Calculated properties

crystal & case & method & remark & result \\
\hline
V_Si + 2 H near the Si$_4$O$_5$N$_2$/Si(001) interface & d$_{int}$ = 3.4 Å (in Si, from interface #1) & DFT (r2SCAN) & one site in one model; one charge is only metastable; the same calculation in HSE06 missed its lab check & thermodynamic transition level ε(+2/+1) relative to the Si valence band maximum -0.35 eV; thermodynamic transition level ε(+1/0) relative to the Si valence band maximum -0.24 eV; thermodynamic transition level ε(-1/-2) relative to the Si valence band maximum 1.08 eV \\
V_N carrying 2 extra H atoms near the Si$_3$N$_4$/Si(001) heterointerface & 3.7 Å into the a-Si$_3$N$_4$ from interface 1 & DFT (r2SCAN) & one site in one model; the passivant doesn't stay bonded at the defect; the defect moves or rebonds away from this site; the same calculation in HSE06 missed its lab check & thermodynamic transition level ε(+1/-1) relative to the Si valence band maximum 0.42 eV \\
an O vacancy with added 2 H near the interface of HfO2 on Si(001) & 1.1 Å into the amorphous HfO2 from interface 1, the upper (001) face of Si against HfO2 & hybrid DFT (HSE06) & one site in one model; one charge is only metastable; this method missed its lab check & thermodynamic transition level ε(+2/+1) relative to the Si valence band maximum 1.79 eV \\
W on Si's site near the interface of SiO2 on Si(001) (model 3) & 1.4 Å from interface 2 in a-SiO$_2$, coordinated by 4 O & HISS & one site in one model; one charge is only metastable; not converged with the cell's size; the same calculation in HSE06 missed its lab check & thermodynamic transition level ε(+2/+1) relative to the Si valence band maximum -0.82 eV \\
P on Si's site with added H near the interface of HfSiO4 on Si(001) & 3.2 Å into the Si from interface 1, the upper (001) face of Si against HfSiO4 & HISS & one site in one model; one charge is only metastable; its depth differs with its charge; the same calculation in HSE06 missed its lab check & thermodynamic transition level ε(+2/+1) relative to the Si valence band maximum 1.44 eV \\
interstitial O near the Si$_2$N$_2$O/Si(001) interface & 0.3 Å into Si, measured from interface 2, 2 Si bonds (q = 0), 2 Si bonds (q = -2) & TASK & one site in one model; a metastable level in HSE06; its rebonding leaves an atom further out short of a bond; the defect moves or rebonds away from this site; the same calculation in HSE06 missed its lab check & thermodynamic transition level ε(-1/-2) relative to the Si valence band maximum 0.22 eV \\